compound  space group  case  theory  remark  result  measured
rock-salt CsCl  -  -  r²SCAN+rVV10  -  mean Cs on-site force constant 29 N/m; mean Cl on-site force constant 26 N/m  -
TlSbP2S6  P21  -  r²SCAN+rVV10 and r²SCAN  signs depend on the cell's orientation  e14 coefficient 0.12 C/m²; e16 coefficient -0.24 C/m²; e21 coefficient -0.34 C/m²; e22 coefficient -0.32 C/m²; e23 coefficient -0.15 C/m²; e25 coefficient 0.05 C/m²  -
wurtzite BP  -  -  r²SCAN  -  ωLO,max 820 cm⁻¹  BP (zincblende, F-43m): zone-centre LO phonon = 829 cm⁻¹
NaAu(SO4)2  P21/c, monoclinic  holes  r²SCAN with spin–orbit coupling  The holes are so heavy that they may hop rather than move in bands, which the calculation assumes  peak thermoelectric power factor per relaxation time at 300 K 6.9 ×10¹⁰ W/(m K² s); peak thermoelectric power factor per relaxation time at 600 K 7.6 ×10¹⁰ W/(m K² s); peak thermoelectric power factor per relaxation time at 900 K 8.0 ×10¹⁰ W/(m K² s)  -
InV(PO4)2  C2/m, monoclinic  at 300 K  r²SCAN+U  -  κL along a 8.8 W m-1 K-1; κL along b 14 W m-1 K-1; κph ∥ c 9.4 W m-1 K-1  -
double perovskite Ba2LuIrO6  -  -  r²SCAN  -  μ_Ir 0.84 μB; μ_O 0.12 μB  -
alpha-Al2O3  R-3c  electrons  PBEsol on HSE06 bands  -  total DOS mass md* at T = 300 K 0.39 m0; effective DOS N_eff (T = 300 K) 0.60 ×10¹⁹ per cm³; model-predicted Seebeck coefficient α at a doping level of 1e18 cm⁻³ and T = 300 K -320 μV K⁻¹; PF_max (model, 300 K) 9.9 μW/(cm K²); high-frequency dielectric constant ε∞ 3.00; total dielectric constant (electronic + ionic) 9.5  -
BaLa2(Te3O8)(TeO3)2  C2/c  at 300 K  r²SCAN  -  phonon frequency below which 50% of the heat is carried for a grain size of 100 nm 36 cm⁻¹; phonon frequency below which 90% of the heat is carried for a grain size of 100 nm 245 cm⁻¹  -